The initial uptake of HfI4 after the inhibitor (dimethylamino)trimethylsilane (100 Pa; a full layer wherever it stays) on bare Cu(111) versus amorphous HfO2 with 6.7 OH per nm² (precursor at 10 Pa) was studied in transition-state theory on rev-vdW-DF2//r2SCAN+rVV10 (no better than guessing on published processes) (remark: this method missed its lab check on sticking probabilities; first steps on ideal surfaces, not a film's selectivity; one patch of a glass that a learned potential made; this approach missed its lab check on selectivity; uptake on Cu(111) may be too high; uptake on HfO2 is rough), where its log10 of the uptake rate on Cu(111) over that on HfO2 (150 °C) equals 9.4 and its log10 of the uptake rate on Cu(111) over that on HfO2 (250 °C) equals 8.8.